{"formula": "monoclinic FeW3B4", "sg": "Pc, No. 7", "xc": "r2SCAN", "density of electronic states g(E) within roughly 0.4 eV on either side of the Fermi level [states/eV per atom]": 0.372, "spin polarisation in the vicinity of the Fermi level [%]": -0.73, "maximum site-projected spin moment [Bohr magnetons]": 2.534, "E_mix (ref. WB and FeB, both I41/amd) [meV atom⁻¹]": 46.62}
{"formula": "monoclinic La6Sb5Se", "sg": "C2/m, No. 12", "case": "point defect K_{La} (site 1 of 2), site fraction 1/18", "xc": "PBEsol", "density of electronic states g(E) within roughly 0.4 eV on either side of the Fermi level [states/eV per atom]": 0.210}
{"formula": "rhombohedral Zr2V3W", "sg": "R-3m, No. 166", "case": "point defect Vac_{V}^{×}, periodic cell with 24 atoms", "xc": "r2SCAN", "density of electronic states g(E) within roughly 0.4 eV on either side of the Fermi level [states/eV per atom]": 1.306}
{"formula": "NbSnPt2S8", "sg": "C2/m", "case": "neutral S vacancy (site 3 of 4), 24-atom cell", "xc": "optB88-vdW", "density of electronic states g(E) within roughly 0.4 eV on either side of the Fermi level [states/eV per atom]": 0.347}
{"formula": "BaIr2Ga9", "sg": "P6/mmm", "xc": "vdW-DF", "density of electronic states g(E) within roughly 0.4 eV on either side of the Fermi level [states/eV per atom]": 0.213}
{"formula": "Chevrel-phase YMo6S8", "case": "point defect V_{S}^{×} (next to 3 Mo and 1 Y), periodic cell with 30 atoms", "xc": "GFN1-xTB (tight binding)", "density of electronic states g(E) within roughly 0.4 eV on either side of the Fermi level [states/eV per atom]": 0.702}
{"formula": "Sr4MoVO8", "sg": "Cmmm", "xc": "r2SCAN-L", "density of electronic states g(E) within roughly 0.4 eV on either side of the Fermi level [states/eV per atom]": 0.253, "spin polarisation in the vicinity of the Fermi level [%]": 75.39, "maximum site-projected spin moment [Bohr magnetons]": 1.299}
{"formula": "tetragonal TiCo2Pt", "sg": "P4/mmm, No. 123", "case": "point defect V_{Ti}^{×}, periodic cell with 32 atoms", "xc": "PBEsol", "density of electronic states g(E) within roughly 0.4 eV on either side of the Fermi level [states/eV per atom]": 1.105, "spin polarisation in the vicinity of the Fermi level [%]": -46.67, "cell spin magnetic moment [Bohr magnetons]": 15.59, "maximum site-projected spin moment [Bohr magnetons]": 1.258}
{"formula": "ZrTi2PtSi4", "sg": "Pm", "case": "Au substituting for Pt, 1 in 4", "xc": "r2SCAN+rVV10", "density of electronic states g(E) within roughly 0.4 eV on either side of the Fermi level [states/eV per atom]": 0.534}
{"formula": "CaLaPt4In2", "sg": "P-6m2", "xc": "rev-vdW-DF2", "density of electronic states g(E) within roughly 0.4 eV on either side of the Fermi level [states/eV per atom]": 0.434}
{"formula": "orthorhombic MoIrSi", "sg": "Pnma, No. 62", "case": "point defect Mo_{Ir}^{×}, periodic cell with 24 atoms", "xc": "r2SCAN", "density of electronic states g(E) within roughly 0.4 eV on either side of the Fermi level [states/eV per atom]": 0.617}
{"formula": "tetragonal CaIr4Zn8", "sg": "I4/mmm, No. 139", "xc": "PBEsol", "density of electronic states g(E) within roughly 0.4 eV on either side of the Fermi level [states/eV per atom]": 0.391}